compound & space group & system & method & remark & result \\
\hline
zincblende Si$_{0.5}$Ge$_{0.5}$ & - & cobalt interstitial defect (Co$_\text{i}$), ordered alloy, total magnetic moment 2 μB for q = +1 and 3 μB for q = 0 & DD-r2SCAN & such values missed their lab check & lattice relaxation energy in charge state +1, starting from the relaxed structure of charge state 0 0.01 eV; Huang–Rhys factor S for relaxation in charge state +1 from the geometry of charge state 0 0.44; effective phonon energy ħΩ in charge state +1, along the +1/0 configuration coordinate 31 meV; lattice relaxation energy in charge state 0, starting from the relaxed structure of charge state +1 0.01 eV; Huang–Rhys factor S for relaxation in charge state 0 from the geometry of charge state +1 0.43; effective phonon energy ħΩ in charge state 0, along the +1/0 configuration coordinate 30 meV \\
monoclinic HfO2 & P21/c & N on O's site next to interstitial H, on the O site with 3 Hf neighbours at a mean 2.08 Å, net spin 0 μB at charge +2 and 1 μB at charge +1 & DD-r2SCAN & a lower electronic state was found; one charge is never the lowest (negative U); such values missed their lab check & lattice relaxation energy in charge state +2, starting from the relaxed structure of charge state +1 3.08 eV; lattice relaxation energy in charge state +1, starting from the relaxed structure of charge state +2 3.83 eV \\